{"compound": "GaN", "system": "Cd dopant on a Ga site neighboring a P dopant on a N site, charge 0, spin 1/2, about Cs symmetry, nucleus: Ga with 4 N at 1.93 to 1.95 Å, 4.91 Å from the atom with the most spin, mean of 2 alike", "method": "HSE", "remark": "the isotropic part lacks core polarization", "smallest-magnitude principal value of the ⁶⁹Ga hyperfine tensor [MHz]": 6.34, "intermediate-magnitude principal value of the ⁶⁹Ga hyperfine tensor [MHz]": 6.58, "⁶⁹Ga principal hyperfine coupling constant (largest in magnitude) [MHz]": 13.0}